DFT results

We ran r2SCAN+rVV10//rev-vdW-DF2 on RhCl(PF3)2* → Rh(PF3)2* + Cl* on Rh(111) already carrying 5.7 × 10¹⁴ NH/cm² (A = 1.57 nm²) (remark: the same calculation in rev-vdW-DF2 missed its lab check on clean surfaces' barriers; the slab's lower magnetic state isn't used) and found that its energy barrier for the surface reaction from the adsorbed initial state is 0.42 eV, its E_TS relative to the gas-phase reactant is -3.05 eV and its transition-state destabilisation relative to the clean surface, both energies referenced to the gas (positive = less stable) is 0.61 eV.

We ran one-shot HSE06 on r2SCAN+rVV10 orbitals and geometries on a slab model of the monoclinic HfO2 (011) surface (P21/c, free-standing, 8 cation layers) (H2O adsorbed on both faces, 5 per 37 Å² on each) (remark: not checked against measurements; some molecules are loosely bound and turn easily; sensitive to the arrangement of H; the k-mesh can miss a band edge) and found that its electron affinity (EA) based on the bulk conduction band edge, averaged over the top and bottom surfaces is 0.44 eV.

We ran LAK on r2SCAN geometries on an O atom (bonded to 4 In; 3.07 Å from the defect) at an O vacancy holding one H (charge +1; as H on metal; the missing O was bonded to 3 In; nearest metals In at 2.0 Å, In at 2.1 Å, In at 2.2 Å, In at 3.7 Å and In at 3.7 Å) in amorphous In-Ga mixed oxide with a molar In-to-Ga ratio of 3:1 (remark: such values missed their lab check; a learned potential made the glass) and found that its ¹⁷O quadrupolar coupling constant C_Q is -2.35 MHz.

When CH3C(C)CH* dissociation to CH3C(C)C* + H* at the (10-15) surface of ruthenium is calculated with harmonic transition-state theory on optB88-vdW//rev-vdW-DF2 (remark: the same calculation in rev-vdW-DF2 missed its lab check on barriers), the log10 k_fwd (s⁻¹) at 200 °C is 0.5, the log10 k_fwd (s⁻¹) at 300 °C is 2.8, the log10 k_fwd (s⁻¹) at 400 °C is 4.4 and the log10 k_b (s⁻¹ per site, unit coverages) at 300 °C is 4.7.

When the nearest metal to an H on metal at an O vacancy holding two H (charge 0) in a-InGaZnO (In:Ga:Zn = 2:1:1) is calculated with r2SCAN ΔSCF (remark: not checked against measurements; a learned potential made the glass; some sites include a lasting rearrangement of the glass), the highest indium 3d binding-energy shift among the 5 sites occupied by indium, with that element's mean in the defect-free film taken as zero is 0.64 eV and the 1-sigma scatter of the In 3d core-electron binding energy shift (ΔCEBE) across 5 sites where the atom concerned is indium is 0.21 eV.

When a Si atom (in H7HfIN3Si; bonded to 2 H, N and I) of the adsorbed product of the step Hf-N-H* + SiH2I2 → Hf-N-SiH2I* + HI (earlier: HfCl4 binds at N-H and loses Cl as HCl, then NH3 replaces the grafted group's Cl with NH2, releasing HCl (three times)) on NH2/NH-terminated β-Si3N4(0001) with 6.0 NH2 nm⁻² and 6.0 NH nm⁻² (adsorbed at a surface density of 0.67 × 10¹⁴ per cm²) is calculated with r2SCAN ΔSCF on r2SCAN+rVV10 geometries (remark: not checked against measurements; the product may have lower forms), the chemical shift of the silicon 2p3/2 binding energy relative to Si with 2 H and 2 I neighbours in SiH2I2 vapour is -3.05 eV, the Si 2p3/2 core-level shift excluding final-state screening (vs. Si coordinated to 2 H and 2 I in SiH2I2 gas) is -2.35 eV and the Si 2p3/2 binding energy shift due to final-state effects (reference: Si attached to 2 H and 2 I in an isolated SiH2I2 molecule) is -0.70 eV.

We ran r2SCAN-D4//ωB97X-D3(BJ) on the protolytic elimination of HF from ZrF4 + HCl to form ZrClF3 in the gas phase (remark: the same calculation in ωB97M-V missed its lab check on transition metals' reaction enthalpies) and found that its reaction enthalpy ΔH_r (298 K) is 25.0 kJ/mol.

When an O atom (neighbours Ga at 1.87 Å (which has 4 O), Zn at 1.96 Å (4 O), Zn at 2.02 Å (4 O), Zn at 2.07 Å (4 O)) in a-InGaZnO4 at a low density of 5.53 g/cm³ (defect-free quenched configuration #7) is calculated with r2SCAN meta-GGA (remark: not checked against measurements; a learned potential made the glass), the initial-state O 1s core-level binding energy shift relative to the O average in the defect-free film is 0.57 eV.

We ran transition-state theory on optB88-vdW//r2SCAN+rVV10 on dicarbonyl(methylcyclopentadienyl)(nitrosyl)molybdenum adsorbed on a full inhibitor layer of aniline (bound by aniline → C6H6N* + ½ H2; 2.0 per nm²) on W(110) (clean surface) (supercell area of 1.48 nm²) (remark: not checked against measurements; with estimated vibrations) and found that its Arrhenius activation energy E_a,des for desorption of the intact molecule, T = 250 °C is 3.32 eV, its 150 °C rate constant for desorption as the intact molecule, as log10(k/s⁻¹) is -17.4, its 250 °C rate constant for desorption as the intact molecule, as log10(k/s⁻¹) is -9.8 and its 350 °C rate constant for desorption as the intact molecule, as log10(k/s⁻¹) is -4.7.

When an isolated pair of neutral Al and Kr atoms (lowest electronic state found, head-on collision, by centre-of-mass energy) is calculated with scalar-relativistic PBE0 (remark: not checked against measurements), the r_min at 1 eV is 2.325 angstrom, the r_min at 3 eV is 1.987 angstrom, the r_min at 10 eV is 1.635 angstrom, the r_min at 30 eV is 1.332 angstrom, the r_min at 100 eV is 0.994 angstrom and the r_min at 300 eV is 0.722 angstrom.

When the reaction GeF2(NH2)(g) + e⁻ → GeF2⁻(g) + NH2⁺(g) + e⁻ is calculated with ωB97M-V//ωB97X-D3(BJ) (remark: not checked against measurements), the thermodynamic energy threshold E_thr at 0 K is 11.68 eV.

We ran DD-PBE0 on interstitial hydrogen in amorphous indium gallium oxide (In:Ga = 2:1) (180-atom supercell, sample 1) (remark: a learned potential made the glass; not checked against measurements) and found that its thermodynamic transition level (+1/-1) below E_C (most favorable site per charge state, only hydride configurations at q = -1) is -0.88 eV and its depth of the thermodynamic transition level ε(+1/-1) below the CBM, using the most stable site for each charge is -0.45 eV.